yttrium chromate(VI) (space group #70)
functional: DFT-r2SCAN
volume per atom: 14 Å3/atom

RbCuAl(PO4)2 (space group P21/c)
functional: DFT-r2SCAN
E_f: -2.4 eV/atom

SrAl4S7 (space group #31)
functional: DFT-r2SCAN
effective mass of holes in the c direction: 2.4 m_e
hole effective mass along the b axis: 4.2 m_e
hole mass along the a-axis: 9.5 m_e

BiAuS2 (space group #166)
functional: r²SCAN+rVV10
electron effective mass for density of states calculations: 0.37 m_e
N_c at room temperature: 5.7e+18 cm⁻³
energy separation between the two lowest conduction bands: 1.27 eV
effective mass (holes): 0.72 m_e
valence-band density-of-states effective mass: 4.3 m_e
valence band effective density of states N_v at room temperature: 2.3e+20 cm⁻³